## K3Re2OBr10 (space group I422, tetragonal)
r²SCAN+rVV10 results
nearest neighbours (Re–O): 1.82 Å
nearest neighbours (Re–Br): 2.51 Å
nearest neighbours (K–Br): 3.29 Å

## Ba2Pt6GeAs (space group R-3m, rhombohedral)
r2SCAN meta-GGA results
nearest neighbours (Pt–As): 2.45 Å
nearest neighbours (Pt–Ge): 2.50 Å
nearest neighbours (Ba–Pt): 3.30 Å

## sodium lithium neptunium oxide (NaLiNpO4) (space group Imma, orthorhombic)
r2SCAN meta-GGA results
nearest neighbours (Np–O): 1.88 Å
nearest neighbours (Li–O): 2.04 Å
nearest neighbours (Na–O): 2.24 Å

## NASICON-type lithium indium phosphate (space group R-3, rhombohedral)
r2SCAN meta-GGA results
nearest neighbours (P–O): 1.50 Å
nearest neighbours (Li–O): 1.92 Å
nearest neighbours (In–O): 2.10 Å

## tantalum iron phosphide (Ta5Fe4P4) (space group I4/m, tetragonal)
r2SCAN meta-GGA results
nearest neighbours (Fe–P): 2.26 Å
nearest neighbours (Ta–P): 2.56 Å

## Mn2O3F (space group Amm2)
r²SCAN+U results
nearest neighbours (Mn–O): 1.85 Å
nearest neighbours (Mn–F): 1.97 Å

## BaGa(PO4)2 (space group C2/m)
r2SCAN meta-GGA results
nearest neighbours (P–O): 1.52 Å
nearest neighbours (Ga–O): 1.94 Å
nearest neighbours (Ba–O): 2.77 Å

## Ba-Pd-Ga compound Ba2PdGa10 (space group I4/mmm, tetragonal)
r2SCAN meta-GGA results
nearest neighbours (Ga–Ga): 2.60 Å
nearest neighbours (Pd–Ga): 2.61 Å
nearest neighbours (Ba–Ga): 3.41 Å

## Mg-Pd-In compound Mg5Pd4In (space group P4/mmm, tetragonal)
r2SCAN meta-GGA results
nearest neighbours (Mg–Pd): 2.72 Å
nearest neighbours (In–In): 3.11 Å

## Rb2MgMnBr6 (space group R-3m)
r²SCAN+U+rVV10 results
nearest neighbours (Mg–Br): 2.64 Å
nearest neighbours (Mn–Br): 2.66 Å
nearest neighbours (Rb–Br): 3.74 Å

## La6As2Se3S (space group C2/m, monoclinic)
r²SCAN+rVV10 results
nearest neighbours (La–S): 2.96 Å
nearest neighbours (La–As): 3.00 Å
nearest neighbours (La–Se): 3.07 Å

## InWOF2 (space group P4/mmm, tetragonal)
r²SCAN+U results
nearest neighbours (W–O): 2.06 Å
nearest neighbours (W–F): 2.13 Å
nearest neighbours (In–F): 2.97 Å